Computed values

| crystal | system | functional | remark | result |
|---|---|---|---|---|
| hydrogenated amorphous silicon carbonitride (SiCN:H) with 39% H (modelled as Si36N22C28H54) | reaction Si-H + H2O → Si-OH + H2 of one molecule with one Si-H bond, at one 1.49 Å bond picked as typical, with the attacked Si bonded to 1 H, 1 N and 2 C, and the leaving H to 1 Si, at the transition state | r²SCAN+rVV10 | the glass is a bond-switching model | Bader charge on Si at the site of attack 2.88 e; QTAIM charge of the leaving H atom -0.49 e; AIM charge on the oxygen atom from the reactant molecule -1.29 e; Bader charge of the transferred hydrogen 0.38 e |
| low-k organosilicate glass (SiCOH) with a 2:3 CH3:Si ratio (Si27C18O45H54 supercell) | reaction Si-CH3 + HBr → Si-Br + CH4 of one molecule with one Si-CH3 bond, product geometry after breaking one typical 1.85 Å bond that joined the target Si (neighbors: 3 O, 1 C) to the leaving C (neighbors: 3 H, 1 Si, angles to this bond 108°, 112° and 113°) | r²SCAN+rVV10 | the glass is a bond-switching model | Bader charge on Si at the site of attack 3.16 e; AIM charge on the bromine atom from the reactant molecule -0.70 e |